First-principles data

Formula	Theory	Remark	Vertical distance of Te above the outermost atomic plane, charge 0 [Å]	net Bader charge of Te in the 0 charge state [e]	net magnetic moment from spin at q = -1 [μB]	Nearest-neighbor Te–S distance in charge state -1 [Å]	Vertical distance of Te above the outermost atomic plane, charge -1 [Å]	net Bader charge of Te in the -1 charge state [e]
isolated tellurium adatom on an unsupported 2H-WS2 monolayer	HSE06	such sites, shapes and spins missed their lab check	2.32	0.04	1	2.48	2.52	-0.28
isolated tellurium adatom on an unsupported 2H-MoS2 monolayer	HSE06	such sites, shapes and spins missed their lab check	2.30	0.08	1	2.40	2.45	-0.15